First-principles data

gaseous FeH2(CO)4⁺, quartet, rearranged, cation of: tetracarbonyldihydridoiron
functional: PBE0-D3(BJ)//ωB97X-D3(BJ)
remark: a ground state's spin is unsure
electronic energy of the S = 1/2 state relative to the S = 3/2 state: 0.15 eV

gaseous IrClBr2⁺, quartet, cation of: dibromochloroiridium
functional: ωB97M-V//ωB97X-D3(BJ)
remark: a ground state's spin is unsure
electronic energy of the S = 1/2 state relative to the S = 3/2 state: 0.02 eV

gaseous WSCl, name: chlorosulfidotungsten
functional: r2SCAN-D4//ωB97X-D3(BJ)
remark: the doublet is spin-contaminated, so the true gap may differ much
electronic energy of the S = 1/2 state relative to the S = 3/2 state: 0.41 eV

gaseous CoCp(CNMe)⁺, quartet, cation of: (cyclopentadienyl)(methyl isocyanide)cobalt
functional: ωB97M-V//ωB97X-D3(BJ)
remark: the doublet is spin-contaminated, so the true gap may differ much
electronic energy of the S = 1/2 state relative to the S = 3/2 state: 0.39 eV

gaseous Mo(acac)2⁻, quartet, rearranged, anion of: bis(acetylacetonato)molybdenum
functional: PBE0-D3(BJ)//ωB97X-D3(BJ)
remark: the doublet is spin-contaminated, so the true gap may differ much; a ground state's spin is unsure
electronic energy of the S = 1/2 state relative to the S = 3/2 state: -0.02 eV

gaseous Nb(NtBu)(OH)⁻, quartet, anion of: (tert-butylimido)(hydroxo)niobium
functional: ωB97M-V//ωB97X-D3(BJ)
remark: the doublet is spin-contaminated, so the true gap may differ much; a ground state's spin is unsure
electronic energy of the S = 1/2 state relative to the S = 3/2 state: -0.01 eV

gaseous IrS, name: iridium monosulfide
functional: ωB97M-V//ωB97X-D3(BJ)
remark: the doublet is spin-contaminated, so the true gap may differ much
electronic energy of the S = 1/2 state relative to the S = 3/2 state: 0.47 eV

gaseous RhOI⁺, quartet, cation of: iodooxorhodium
functional: PBE0-D3(BJ)//ωB97X-D3(BJ)
remark: the doublet is spin-contaminated, so the true gap may differ much; a ground state's spin is unsure
electronic energy of the S = 1/2 state relative to the S = 3/2 state: 0.07 eV

gaseous NiOF, name: fluorooxonickel
functional: B2GP-PLYP-D3(BJ)//ωB97X-D3(BJ)
remark: the doublet is spin-contaminated, so the true gap may differ much
electronic energy of the S = 1/2 state relative to the S = 3/2 state: 1.00 eV

gaseous NbCl3⁻, quartet, anion of: niobium trichloride
functional: PBE0-D3(BJ)//ωB97X-D3(BJ)
remark: the doublet is spin-contaminated, so the true gap may differ much
electronic energy of the S = 1/2 state relative to the S = 3/2 state: 0.55 eV

gaseous CoBr(CO)2⁺, quartet, cation of: bromodicarbonylcobalt
functional: ωB97M-V//ωB97X-D3(BJ)
electronic energy of the S = 1/2 state relative to the S = 3/2 state: 0.45 eV

gaseous RhFCl2⁻, quartet, anion of: dichlorofluororhodium
functional: ωB97M-V//ωB97X-D3(BJ)
remark: a ground state's spin is unsure
electronic energy of the S = 1/2 state relative to the S = 3/2 state: -0.04 eV